Calculations on the reaction HF(g) → HF(surface, split or whole) on hydroxylated monoclinic HfO2(-111) with 2.3 terminal and 2.3 bridging OH per nm², after adsorption of 4.6 HF per nm² (1.31 nm^2 surface supercell) with r²SCAN+rVV10 (remark: not checked against measurements; a rebuilt layer, which a real surface needn't reach) yield an average reaction energy from zero to this coverage of -1.84 eV and an incremental reaction energy, averaged from 3.1 per nm² up to this coverage of -1.76 eV. Calculations on the reaction 2 N(surface) + 3 H2O(g) → 3 O(surface) + 2 NH3(g) on rearranged form of bare β-Si3N4(0001), after replacing 2 N by 3 O at 5.3 places per nm² (1.50 nm² cell) with rev-vdW-DF2//r²SCAN+rVV10 (remark: not checked against measurements; a rebuilt layer, which a real surface needn't reach; its edge-sharing tetrahedra may be unusually reactive; the slab may be too thin) yield an average reaction energy from zero to this coverage of -4.81 eV and an incremental reaction energy, averaged from 4.0 per nm² up to this coverage of -3.92 eV. With rev-vdW-DF2//r²SCAN+rVV10, we obtain for the reaction Cl(g) → Cl(surface) on initially unpassivated aluminum (100) surface with chlorine adsorbed to an areal density of 0.8 atoms/nm² (1.27 nm^2 surface supercell) (remark: r2SCAN+rVV10 missed its lab check) an average reaction energy from zero to this coverage of -3.49 eV. Calculations on the reaction 1/2 Br2(g) → Br(surface) on silicon (100) surface, initially bare with p(2×2) buckled dimers, with 8.5 × 10¹⁴ Br atoms/cm² adsorbed (1.18 nm^2 surface supercell) with r²SCAN+rVV10 (remark: this method missed its lab check on metals; a rebuilt layer, which a real surface needn't reach) yield an average reaction energy from zero to this coverage of -2.02 eV and an incremental reaction energy, averaged from 6.8 per nm² up to this coverage of -0.23 eV.